Within PBEsol+DMFT at 600 K with a fixed double counting, paramagnetic, Ti3TaAl2C2 in P3m1 is found to have a paramagnet's gap by DMFT of 0.0 eV, a mass enhancement by DMFT of 1.10, an electronic heat capacity coefficient γ by DMFT, per formula unit of 6.6 mJ/(mol K²), a largest instantaneous local moment along one axis by DMFT of 1.56 μB and a paramagnet's largest lasting local moment along one axis by DMFT of 0.08 μB.
Within r²SCAN, Dy4HgS2 in Cmcm is found to have a density of 8.88 g/cm³, an energy above competing phases of 2 meV/atom and a states at Fermi level of 0.63 per eV per atom.
Within a search for hops corrected in HSE06 (with a learned potential, which alone relaxed some or all structures), trigonal MgSr2H6 in P-3m1 (ion: H, by: vacancy, directions: 1) is found to have a migration barrier for H by vacancies along the easiest path, by HSE06 of 0.04 eV.
tetragonal Fe2Cu2Sr3O5S2 in I4/mmm was studied in HSE06, where its calculated least direct gap equals 2.32 eV.
Li2CaI4 in Cmmm was studied in HSE06, where its calculated least direct gap equals 4.83 eV and its calculated band gap with spin-orbit coupling equals 4.47 eV.
orthorhombic Na2RbBO3 in Pmmn was studied in diffusion Monte Carlo on cohesion (with LDA's fixed nodes, against r²SCAN), where its correction by diffusion Monte Carlo to the cohesive energy equals 0.02 eV per atom.
tetragonal CdMgTe2 in P-4m2 was studied in r²SCAN+rVV10, where its volume equals 34.0 Å³ per atom.
orthorhombic Mn2ReB in Cmcm was studied in r²SCAN, where its density equals 11.63 g/cm³, its energy above competing phases equals -2 meV/atom, its cohesive energy equals 5.30 eV/atom and its states at Fermi level equals 0.32 per eV per atom.
Within r²SCAN, the (102) surface of Ru3Si in P4/mmm is found to have a surface energy of 2.23 J/m².
Mn5Fe in Cmmm was studied in r²SCAN, where its magnetic moment equals 0.00 μB per atom.
triclinic PtSi3P2 in P1 was studied in a fit to the RPA's screening (on r²SCAN's bands), where its inverse range of the screening equals 1.32 Å⁻¹.
hexagonal MnSc6As2 in P-62m was studied in r²SCAN, where its formation energy equals -0.78 eV per atom.
Within r²SCAN, rhombohedral Mg2SeS in R3m is found to have a magnetic moment of 0.00 μB per atom.
Within r²SCAN, tetragonal Ta2LaNaO7 in I-4m2 is found to have a shear modulus of 46 GPa and a Young's modulus of 118 GPa.
orthorhombic BiSnLa in Cmcm was studied in rev-vdW-DF2, where its volume equals 30.9 Å³ per atom.
Within AFQMC on cohesion (against r²SCAN), tetragonal SrTe2 in I4/mcm is found to have a correction by AFQMC to the cohesive energy of 0.02 eV per atom.
rhombohedral RuMn2Ba3O9 in R3m was studied in PBEsol+DMFT at 600 K, where its magnetic ions' share of the states at the poorer edge of the gap by DMFT, taken as 0 if there is no gap or a wide band sets it equals 60 %.
Within GGA-PBEsol, Nb4AlC2 in P63/mmc is found to have a density of 7.11 g/cm³, an energy above competing phases of -16 meV/atom and a states at Fermi level of 0.30 per eV per atom.
LiAsTeO6 in P312 was studied in diffusion Monte Carlo on cohesion (with LDA's fixed nodes, against r²SCAN), where its correction by diffusion Monte Carlo to the cohesive energy equals -0.13 eV per atom.
trigonal ZnMg2P2 in P3m1 was studied in HSE06, where its calculated band gap equals 1.65 eV.
Within HSE06, tetragonal Ga4GeSb2Se in I-42m is found to have a calculated band gap of 0.66 eV.
Within GW (G0W0 from r²SCAN), In3GaN4 in Cm is found to have a calculated band gap of 0.88 eV.
Within r²SCAN, the (131) surface plane of orthorhombic MgLa2O4 in Cmce is found to have a surface energy of 1.14 J/m².
orthorhombic Al6Fe6Ti in Immm was studied in r²SCAN, where its formation energy equals -0.29 eV per atom.